Calculated properties

## rutile zinc difluoride, Zn-site Cu, 1 in every 8 substituted
GGA-PBEsol results
total spin moment m_s of the cell: 1 μ_B
maximum local spin moment: 0.727 μ_B